beta-trisilicon tetranitride, Ti incorporated on the Si sublattice adjacent to P incorporated on the Si sublattice (Ti_{Si}–P_{Si}), charge -2, spin 1/2, about C1 symmetry, nucleus: Si with 4 N at 1.69 to 1.76 Å, 3.02 Å from the atom with the most spin | PBEsol on HSE06 geometries (remark: the isotropic part lacks core polarization) | A_iso(²⁹Si) -22.2 MHz | anisotropic part b of the silicon-29 hyperfine interaction (where A∥ = a + 2b) -1.69 MHz